Computed values

With optB86b-vdW, we obtain for an α-In2Se3-type In2S3 bilayer with the fourfold sides facing outward, sliding AbBcA BaCcB → AbBcA CbAaC (anion sites in capitals, lowest plane first, at a biaxial strain of +4%) (remark: not checked against measurements; this method probably binds layers somewhat too strongly) an interlayer E_bind of 20.40 meV/Å^2.

With optB86b-vdW, we obtain for a bilayer of PtSSe (S-Pt-Se from the bottom) on GaS sliding from AbbA BaC to AbbA CbA stacking (sites labeled bottom to top, uppercase for anions and lowercase for cations, strained to the same lattice parameter) (remark: not checked against measurements; sensitive to the choice of valence shells) an interlayer binding energy (in AbbA CbA stacking) of 21.28 meV/Å², a barrier to slide out of AbbA CbA stacking of 25.22 meV per unit cell, a sliding barrier per area (out of AbbA CbA stacking) of 2.237 meV/Å², a sliding barrier starting from the AbbA BaC stacking configuration of 12.18 meV per unit cell and a peak interlayer shear stress (out of AbbA CbA stacking) of 527 MPa.

With optB86b-vdW, we obtain for a bilayer of H-MoSeTe (Te-Mo-Se from the bottom) on H-MoSeTe (Se-Mo-Te from the bottom) sliding from AbA BcB to AbA CaC stacking (sites lettered from the bottom, anions in capitals) (remark: not checked against measurements; sensitive to the choice of valence shells) an interlayer E_bind of 24.28 meV/Å^2, a sliding energy barrier of 17.27 meV per unit cell, an area-normalized sliding barrier of 1.720 meV/Å^2 and a τ_max for interlayer sliding of 442 MPa.

Calculations on a bilayer of SnSSe (Se-Sn-S from the bottom) on ZrS2 sliding from AbC AcB to AbC BaC stacking (sites lettered from the bottom, anions in capitals, strained to a common lattice) with LDA (remark: not checked against measurements; the LDA lacks long-range dispersion) yield an interlayer binding energy in AbC AcB stacking of 12.59 meV/Å^2.

Calculations on a 5-layer stack of BN in Ab Bc Ca Ac Ba stacking (registry given bottom first, anions in caps) with optB86b-vdW (remark: not checked against measurements; this method probably binds layers somewhat too strongly) yield an interlayer binding energy per unit area per interface of 25.46 meV/Å^2.

Calculations on a parallel bilayer of Bi2Se3 sliding from AbCaB CaBcA to AbCaB AbCaB stacking (sites lettered from the bottom, anions in capitals) with rev-vdW-DF2 (remark: not checked against measurements; sensitive to the choice of valence shells) yield an interlayer binding energy (in AbCaB CaBcA stacking) of 20.02 meV/Å², a sliding barrier (out of AbCaB CaBcA stacking) of 51.10 meV per unit cell, a sliding barrier per area (out of AbCaB CaBcA stacking) of 3.441 meV/Å², a sliding barrier (out of AbCaB AbCaB stacking) of 10.29 meV per unit cell and a peak interlayer shear stress (out of AbCaB CaBcA stacking) of 650 MPa.

Calculations on an antiparallel bilayer of H-WTe2 on PtS2 sliding from AbC AcA to AbC BaB stacking (sites labeled bottom to top, uppercase for anions and lowercase for cations, strained to the same lattice parameter) with rev-vdW-DF2 (remark: not checked against measurements; sensitive to the choice of valence shells) yield an interlayer binding energy (in AbC AcA stacking) of 23.44 meV/Å², a sliding barrier (out of AbC AcA stacking) of 39.32 meV per unit cell, a sliding barrier per area (out of AbC AcA stacking) of 3.625 meV/Å², a sliding barrier out of AbC BaB stacking of 14.06 meV per unit cell and a peak interlayer shear stress (out of AbC AcA stacking) of 820 MPa.

With LDA, we obtain for the PtSSe/SnS2 heterobilayer (PtSSe on top, ordered S-Pt-Se from the bottom) under interlayer sliding from AbC AbC to AbC BcA stacking (sites labeled bottom to top, uppercase for anions and lowercase for cations, strained to the same lattice parameter) (remark: not checked against measurements; the LDA lacks long-range dispersion) an Eb (AbC AbC) of 14.68 meV/Å^2.

With rev-vdW-DF2, we obtain for a bilayer of GaSe-type GaInS2 (S-In-Ga-S from the bottom) on GaSe sliding from AbbA BaaB to AbbA CbbC stacking (sites labeled bottom to top, uppercase for anions and lowercase for cations, strained to the same lattice parameter) (remark: not checked against measurements; sensitive to the choice of valence shells) an interlayer binding energy (in AbbA CbbC stacking) of 15.88 meV/Å², a barrier to slide out of AbbA CbbC stacking of 14.82 meV per unit cell, a sliding barrier per area (out of AbbA CbbC stacking) of 1.212 meV/Å², a ΔEs per unit cell, starting from AbbA BaaB stacking of 13.76 meV per unit cell and a peak interlayer shear stress (out of AbbA CbbC stacking) of 289 MPa.

With optB86b-vdW, we obtain for MoS2 (3 layers, stacked AbA CaC AcA) (registry given bottom first, anions in caps) (remark: not checked against measurements; this method probably binds layers somewhat too strongly) an interlayer binding energy per unit area per interface of 25.23 meV/Å^2.

With rev-vdW-DF2, we obtain for a bilayer of MoSiGeN4 (N-Ge-N-Mo-N-Si-N from the bottom) on MoSiGeN4 (N-Si-N-Mo-N-Ge-N from the bottom) sliding from AbBcBbA BcCaCcB to AbBcBbA CaAbAaC stacking (registry given bottom first, anions in caps) (remark: not checked against measurements; this method probably binds layers somewhat too strongly) an interlayer E_bind of 20.81 meV/Å^2, a sliding energy barrier of 12.02 meV per unit cell and an area-normalized sliding barrier of 1.590 meV/Å^2.

With rev-vdW-DF2, we obtain for 5L GaSe (AbbA BccB CaaC AbbA BccB stacking) (registry given bottom first, anions in caps) (remark: not checked against measurements; sensitive to the choice of valence shells) an interlayer binding energy per unit area per interface of 15.66 meV/Å^2.

Calculations on an antiparallel CdI2-type CaBr2 bilayer along the AbC AcB → AbC BaC sliding path (registry given bottom first, anions in caps) with rev-vdW-DF2 (remark: not checked against measurements; sensitive to the choice of valence shells) yield an interlayer E_bind of 10.31 meV/Å^2, a sliding energy barrier of 14.38 meV per unit cell, an area-normalized sliding barrier of 0.934 meV/Å^2 and a τ_max for interlayer sliding of 196 MPa.

Calculations on a bilayer of GaSe-type Ga2SeTe (Te-Ga-Ga-Se from the bottom) on SnSe2 sliding from AbC AccA to AbC BaaB stacking (sites labeled bottom to top, uppercase for anions and lowercase for cations, strained to the same lattice parameter) with optB86b-vdW (remark: not checked against measurements; rough, as the gap is nearly or fully closed; sensitive to the choice of valence shells) yield an interlayer binding energy (in AbC AccA stacking) of 21.05 meV/Å², a ΔE_slide out of AbC AccA stacking of 28.50 meV per unit cell, an areal sliding barrier from AbC AccA stacking of 2.182 meV/Å^2, a per-cell sliding energy barrier out of AbC BaaB stacking of 11.92 meV per unit cell and a maximum interlayer shear stress for sliding out of AbC AccA stacking of 420 MPa.

Calculations on 4-layer WS2 with AbA BcB CbC AcA stacking (registry given bottom first, anions in caps) with optB86b-vdW (remark: not checked against measurements; this method probably binds layers somewhat too strongly) yield an interlayer binding energy per unit area per interface of 25.16 meV/Å^2.

Calculations on a bilayer of SnSSe (Se-Sn-S from the bottom) on GaSe sliding from AbbA BaC to AbbA CbA stacking (sites labeled bottom to top, uppercase for anions and lowercase for cations, strained to the same lattice parameter) with rev-vdW-DF2 (remark: not checked against measurements; sensitive to the choice of valence shells) yield an interlayer binding energy (in AbbA CbA stacking) of 16.80 meV/Å², a barrier to slide out of AbbA CbA stacking of 17.99 meV per unit cell, a sliding barrier per area (out of AbbA CbA stacking) of 1.461 meV/Å², a sliding barrier starting from the AbbA BaC stacking configuration of 13.84 meV per unit cell and a peak interlayer shear stress (out of AbbA CbA stacking) of 327 MPa.

With optB86b-vdW, we obtain for a GaSe monolayer on a polar CuBiP2Se6 monolayer (√3×√3 overlayer rotated by 30° on a 1×1 polar layer strained to match it, the polar layer's out-of-plane polarization pointing away from GaSe, which sits on the face lacking Cu) (remark: not checked against measurements; sensitive to the choice of valence shells) an interlayer E_bind of 19.47 meV/Å^2 and an interlayer gap Δz between the interfacial atomic planes of 3.190 Å.

With r2SCAN+rVV10, we obtain for monolayer H-WTe2 on a polar α-In2Se3-type Ga2S3 monolayer (1×1 on 1×1 cells, the polar layer strained to fit, the polar layer's dipole towards H-WTe2, which lies on its fourfold side) (remark: not checked against measurements) an interlayer E_bind of 18.91 meV/Å^2, an interlayer gap Δz between the interfacial atomic planes of 3.380 Å, a vacuum-to-vacuum electrostatic potential step (top minus bottom) of 1.615 V and an electron transfer from the polar layer to H-WTe2 of -0.28 ×10¹² cm⁻².

Calculations on a PtS2 monolayer on a polar CuInP2S6 monolayer ((√3×√3)R30° on (1×1), polar layer strained to fit, with PtS2 on its Cu-bearing face and its dipole pointing toward that face) with optB86b-vdW (remark: not checked against measurements; this method probably binds layers somewhat too strongly) yield an interlayer E_bind of 23.26 meV/Å^2.

Calculations on an antiparallel (AP) bilayer with CdCl2 above HfSe2 in the sliding transition from initial AbC AcB to final AbC BaC stacking (sites labeled bottom to top, uppercase for anions and lowercase for cations, strained to the same lattice parameter) with optB86b-vdW (remark: not checked against measurements; sensitive to the choice of valence shells) yield an interlayer binding energy in AbC AcB stacking of 17.94 meV/Å^2, a sliding barrier out of AbC AcB stacking of 16.83 meV per unit cell, a sliding barrier per area out of AbC AcB stacking of 1.376 meV/Å^2, a sliding barrier out of AbC BaC stacking of 8.78 meV per unit cell and a τ_max for interlayer sliding out of AbC AcB stacking of 296 MPa.

Calculations on a SnS2-supported HfSSe layer (S-Hf-Se bottom to top) under the AbC AcB → AbC BaC sliding transition (sites labeled bottom to top, uppercase for anions and lowercase for cations, strained to the same lattice parameter) with rev-vdW-DF2 (remark: not checked against measurements; sensitive to the choice of valence shells) yield an interlayer binding energy in AbC BaC stacking of 17.78 meV/Å^2, a sliding barrier out of AbC BaC stacking of 21.41 meV per unit cell, a sliding barrier per area out of AbC BaC stacking of 1.830 meV/Å^2, a sliding barrier out of AbC AcB stacking of 8.46 meV per unit cell and a τ_max for interlayer sliding out of AbC BaC stacking of 388 MPa.

Calculations on the HfSSe/HfSe2 heterobilayer (HfSSe on top, ordered S-Hf-Se from the bottom) under interlayer sliding from AbC AbC to AbC BcA stacking (sites labeled bottom to top, uppercase for anions and lowercase for cations, strained to the same lattice parameter) with r2SCAN+rVV10 (remark: not checked against measurements) yield an Eb (AbC AbC) of 17.28 meV/Å^2, a sliding barrier out of AbC AbC stacking of 26.00 meV per unit cell, a sliding barrier per area out of AbC AbC stacking of 2.174 meV/Å^2, an energy barrier for sliding out of AbC BcA stacking of 4.64 meV per unit cell and a maximum interlayer shear stress for sliding out of AbC AbC stacking of 420 MPa.

With r2SCAN+rVV10, we obtain for a SnS2-supported SnSSe layer (S-Sn-Se bottom to top) under the AbC AcB → AbC BaC sliding transition (sites labeled bottom to top, uppercase for anions and lowercase for cations, strained to the same lattice parameter) (remark: not checked against measurements) an interlayer binding energy in AbC BaC stacking of 15.60 meV/Å^2, a sliding barrier out of AbC BaC stacking of 19.15 meV per unit cell, a sliding barrier per area out of AbC BaC stacking of 1.620 meV/Å^2, a sliding barrier out of AbC AcB stacking of 16.05 meV per unit cell and a τ_max for interlayer sliding out of AbC BaC stacking of 375 MPa.